DFT results

r²SCAN gives a K dopant on a Na site in NaHf2N3 (space group P-3m1, #164) (1 out of 4) a substitution energy of 0.79 eV.
SevenNet-0+D3(BJ) (machine-learned potential) predicts that Zr substituting for Gd in RbGdTe4 (space group P4/nbm) (1 in 4) has a substitution energy of 1.02 eV.
r2SCAN+D3(BJ)-ATM predicts that I substituting for S (site 1 of 4) in Mo4S4Se3Te (space group P1) (1 in 8) has a substitution energy of 1.86 eV.
GAM predicts that a Ba dopant on a Sr site in SrBi2O6 (space group P-31m, #162) (1 out of 6) (remark: doubtful: it includes the strain energy of another functional's geometry) has a substitution energy of -0.04 eV.
PBEsol predicts that V substituting for Cr in CrNi7 (space group P4/mmm) (1 in 4) (remark: doubtful) has a substitution energy of -1.02 eV.
HSE06 gives Sr substituting for Ca in CaTi2O4 (space group Cmcm) (1 in 6) a substitution energy of 0.58 eV.
GAM predicts that an As dopant on a P site (next to 3 B and 1 Ga) in GaB2P2Sb (space group P3m1, #156) (1 out of 8) has a substitution energy of -0.03 eV.
HSE06 gives a Br dopant on a Se site (site 1 of 3) in La8As3Se5 (space group R-3m, #166) (1 out of 10) a substitution energy of 1.43 eV.